Computed values

| compound | space group | system | theory | remark | result |
|---|---|---|---|---|---|
| zinc-blende GaAs | F-43m | Si on As's site next to a vacancy of As, charge -1, spin 1/2, about C1 symmetry, nucleus: Ga with 4 As at 2.44 to 2.46 Å, 4.12 Å from the atom with the most spin | r2SCAN on HSE06 geometries | this charge is never the stable one | spin-up minus spin-down electron count in the atom's Voronoi cell 0.027 electrons |
| monoclinic hafnia | P21/c, No. 14 | tin-on-hafnium substitution paired with a strontium-on-hafnium substitution, charge -1, spin 1/2, about C1 symmetry, nucleus: Hf with 7 O at 1.98 to 2.33 Å, 2.19 Å from the atom with the most spin | PBEsol on HSE06 geometries | this charge is never the stable one | spin-up minus spin-down electron count in the atom's Voronoi cell -0.010 electrons |
| 4H-silicon carbide | P63mc, No. 186 | scandium-on-silicon substitution paired with a carbon self-interstitial, 4H polytype, charge -2, spin 1/2, on the quasi-cubic site of Si, about Cs symmetry, nucleus: Si with 5 C at 1.86 to 1.94 Å, 1.86 Å from the atom with the most spin | r2SCAN on HSE06 geometries | - | spin-up minus spin-down electron count in the atom's Voronoi cell 0.011 electrons |
| diamond cubic silicon | - | zinc on a lattice site paired with a chromium interstitial defect, charge -1, spin 5/2, about C3v symmetry, nucleus: Si with 4 Si at 2.36 Å, 4.53 Å from the atom with the most spin, mean of 3 alike | DFT-HSE06 | - | spin-up minus spin-down electron count in the atom's Voronoi cell 0.009 electrons; s contribution to the site's PAW-sphere spin magnetisation 0.002 electrons; d-projected spin magnetization within the atom's PAW sphere 0.001 electrons |
| 3C-gallium(III) phosphide | - | cadmium-on-gallium substitution paired with a zinc-on-gallium substitution, charge -1, spin 1/2, about Cs symmetry, nucleus: P with 3 Ga at 2.33 to 2.35 Å and 1 Cd at 2.51 Å, 4.07 Å from the atom with the most spin | DD-PBE0 on HSE06 geometries | - | spin-up minus spin-down electron count in the atom's Voronoi cell 0.082 electrons |
| ordered Hf0.5Zr0.5O2 | Pc, No. 7 | lanthanum-on-zirconium substitution paired with a titanium-on-hafnium substitution, polar orthorhombic phase, Hf and Zr in alternate (001) planes, charge 0, spin 1/2, about C1 symmetry, nucleus: La with 8 O at 2.31 to 2.82 Å, part of the defect, 4.44 Å from the atom with the most spin | r2SCAN on HSE06 geometries | a lower, rearranged state exists | spin-up minus spin-down electron count in the atom's Voronoi cell 0.019 electrons |
| monoclinic ZrO2 | P21/c | C on O's site next to Sc on Zr's site, charge 0, spin 1/2, on the O site with 3 Zr at a mean 2.09 Å, about C1 symmetry, nucleus: Sc with 6 O at 2.07 to 2.26 Å and 1 C at 2.30 Å, part of the defect, 2.3 Å from the atom with the most spin | DD-PBE0 on HSE06 geometries | this charge is never the stable one | spin-up minus spin-down electron count in the atom's Voronoi cell 0.048 electrons |
| β-silicon nitride | - | germanium-on-silicon substitution paired with a germanium-on-silicon substitution, charge -1, spin 1/2, about C1 symmetry, nucleus: Si with 4 N at 1.70 to 1.75 Å, 3.15 Å from the atom with the most spin | DFT-HSE06 | this charge is never the stable one | spin-up minus spin-down electron count in the atom's Voronoi cell 0.007 electrons; s contribution to the site's PAW-sphere spin magnetisation 0.002 electrons; site-projected net spin of p character (PAW sphere) 0.002 electrons; d-projected spin magnetization within the atom's PAW sphere 0.001 electrons |